* tetragonal Ag₁₂GaSn₃ [#123], V_{Ag}⁰ (site 5 of 5), 32-site supercell: r2SCAN mean outward shift of the defect site's first shell of neighbours -0.032 Å, largest shift of a host atom 0.096 Å
* tetragonal MgLa₂Sn₉ [#123], V_{Sn}⁰ (site 2 of 4), 24-site supercell: r2SCAN mean outward shift of the defect site's first shell of neighbours -0.025 Å, largest shift of a host atom 0.091 Å
* tetragonal Ba₂Au₄GaGe₃ [#115], V_{Ba}⁰, 30-site supercell: r2SCAN mean outward shift of the defect site's first shell of neighbours -0.053 Å, largest shift of a host atom 0.132 Å
* CaPt2B2C [I4/mmm], neutral C vacancy, 30-atom cell: r2SCAN mean outward shift of the defect site's first shell of neighbours 0.262 Å, largest shift of a host atom 0.262 Å
* orthorhombic Y₃Co₂Al₉ [#71], V_{Al}⁰ (10-fold site), 28-site supercell: r2SCAN mean outward shift of the defect site's first shell of neighbours -0.048 Å, largest shift of a host atom 0.386 Å
* tetragonal Cu₂ZnGaTe₄ [#121], Cu_{Zn}⁰, 32-site supercell: r2SCAN mean outward shift of the defect site's first shell of neighbours -0.078 Å, largest shift of a host atom 0.078 Å
* orthorhombic CuMnZrS₄ [#74], Mn_{Zr}⁰, 28-site supercell: r2SCAN mean outward shift of the defect site's first shell of neighbours -0.111 Å, largest shift of a host atom 0.135 Å
* orthorhombic Fe₄Co₃NiB₄ [#38], V_{Fe}⁰ (site 2 of 3), 36-site supercell: r2SCAN mean outward shift of the defect site's first shell of neighbours -0.041 Å, largest shift of a host atom 0.122 Å
* Pt2NiCuAl2 [R3m], neutral Cu vacancy, 24-atom cell: r2SCAN mean outward shift of the defect site's first shell of neighbours 0.001 Å, largest shift of a host atom 0.054 Å
* hexagonal Ni₃Ge [#194], V_{Ni}⁰, 24-site supercell: r2SCAN mean outward shift of the defect site's first shell of neighbours -0.030 Å, largest shift of a host atom 0.057 Å
* tetragonal Mg₄SnSb [#123], Sb_{Sn}⁰, 48-site supercell: r2SCAN mean outward shift of the defect site's first shell of neighbours 0.051 Å, largest shift of a host atom 0.052 Å
* trigonal Al₂BP₂As [#156], V_{B}⁰, 54-site supercell: r2SCAN (remark: doubtful: the result may have an error that comes from the set-up or the analysis) mean outward shift of the defect site's first shell of neighbours -0.310 Å
* tetragonal LiLa₂CuO₂S₂ [#115], V_{Li}⁰, 32-site supercell: PBEsol mean outward shift of the defect site's first shell of neighbours -0.007 Å, largest shift of a host atom 0.078 Å
* trigonal InAl₅N₆ [#156], V_{In}⁰, 48-site supercell: PBEsol mean outward shift of the defect site's first shell of neighbours 0.055 Å, largest shift of a host atom 0.198 Å
* AgZn4In [F-43m], neutral In vacancy, 24-atom cell: r2SCAN mean outward shift of the defect site's first shell of neighbours -0.088 Å, largest shift of a host atom 0.151 Å
* TaCo4Ag [F-43m], neutral Ag vacancy, 24-atom cell: r2SCAN mean outward shift of the defect site's first shell of neighbours -0.035 Å, largest shift of a host atom 0.043 Å
* NiSi2 [Fm-3m], neutral Ni vacancy, 24-atom cell: r2SCAN mean outward shift of the defect site's first shell of neighbours -0.076 Å, largest shift of a host atom 0.152 Å
* cubic Ra₂MgMoO₆ [#225], V_{O}⁰, 30-site supercell: r2SCAN mean outward shift of the defect site's first shell of neighbours 0.134 Å, largest shift of a host atom 0.173 Å
* hexagonal Nb₂CN [#187], V_{Nb}⁰ (next to 6 N), 32-site supercell: r2SCAN mean outward shift of the defect site's first shell of neighbours 0.087 Å, largest shift of a host atom 0.096 Å
* cubic HfNi₄Au [#216], Au_{Ni}⁰, 24-site supercell: r2SCAN mean outward shift of the defect site's first shell of neighbours 0.075 Å, largest shift of a host atom 0.083 Å
* 2H-SnS₂, S_{Sn}⁰, 27-site supercell: r²SCAN+D3(BJ) mean outward shift of the defect site's first shell of neighbours -0.098 Å, largest shift of a host atom 0.103 Å
* orthorhombic ScTi₅Co₆ [#71], V_{Ti}⁰ (site 1 of 3), 24-site supercell: r2SCAN mean outward shift of the defect site's first shell of neighbours 0.155 Å, largest shift of a host atom 0.226 Å
* argyrodite Li₆PO₅Br, V_{O}⁰ (4-fold site), 52-site supercell: r2SCAN (remark: doubtful: a label or description may not fit the structure that was computed) mean outward shift of the defect site's first shell of neighbours -0.141 Å
* tetragonal ZrCr₂Al₄ [#139], Al_{Cr}⁰, 28-site supercell: r2SCAN mean outward shift of the defect site's first shell of neighbours 0.050 Å, largest shift of a host atom 0.064 Å
* monoclinic Cs₂SiS₃ [#12], V_{Si}⁰, 36-site supercell: HSE06 mean outward shift of the defect site's first shell of neighbours -0.308 Å, largest shift of a host atom 2.041 Å
* cubic Co₃In₇ [#229], V_{In}⁰ (7-fold site), 40-site supercell: r2SCAN mean outward shift of the defect site's first shell of neighbours -0.262 Å, largest shift of a host atom 0.777 Å
* tetragonal CsCuBr₃ [#139], V_{Cu}⁰ (4-fold site), 30-site supercell: r2SCAN mean outward shift of the defect site's first shell of neighbours 0.443 Å, largest shift of a host atom 0.443 Å
* Y2PdAu3Ga4 [P-4m2], neutral Ga vacancy (site 3 of 3), 30-atom cell: r2SCAN mean outward shift of the defect site's first shell of neighbours -0.300 Å, largest shift of a host atom 0.868 Å
* orthorhombic TiIrO₄ [#31], V_{Ir}⁰, 48-site supercell: r2SCAN mean outward shift of the defect site's first shell of neighbours 0.103 Å, largest shift of a host atom 0.157 Å
* monoclinic In₂Al₅As₅Sb₂ [#8], In_{Al}⁰ (site 2 of 5), 42-site supercell: r2SCAN mean outward shift of the defect site's first shell of neighbours 0.132 Å, largest shift of a host atom 0.137 Å
* InAl2As3 [Cmc21], neutral Al-on-As antisite (next to 2 Al and 2 In), 36-atom cell: r2SCAN mean outward shift of the defect site's first shell of neighbours 0.066 Å, largest shift of a host atom 0.159 Å
* tetragonal Ru₂Co₃Al₅ [#123], Al_{Co}⁰ (8-fold site), 40-site supercell: r2SCAN (remark: doubtful) mean outward shift of the defect site's first shell of neighbours 0.124 Å, largest shift of a host atom 0.124 Å